DFT results

Crystal & Case & Functional & Remark & Hf 4f7/2 BE (vs. E_vac of the adsorbate-free surface, one-point calibration to experiment) [eV] \\
\hline
hydroxylated monoclinic HfO2(-111), with 2.3 terminal OH and 2.3 bridging OH per nm² & surface Hf atom (bonded to 6 O, and to S of the adsorbate; 1.6 Å below the adsorbate-free surface's top heavy atom) beside intact adsorbed COS, coverage 0.76 per nm² & r2SCAN ΔSCF on r2SCAN+rVV10 geometries & its lab check passed, but had no case like this; its calibration, in a metal, may not carry over; at best metastable, as a reacted form is lower; less sure for a transition metal in a compound & 21.49 \\